LAK on r2SCAN geometries predicts that an O atom (bonded to 1 Ga and 2 Zn; 3.41 Å from the defect) at interstitial H (charge +1; as a hydroxyl; nearest metals Zn at 2.5 Å, Ga at 2.7 Å, In at 2.8 Å, Zn at 2.9 Å and Zn at 3.0 Å) in InGaZnO4 in a low-density amorphous state at 5.53 g/cm³ (remark: such values missed their lab check; a learned potential made the glass; the sign means little, as η is near 1) has a quadrupole coupling C_Q of ¹⁷O of 4.71 MHz.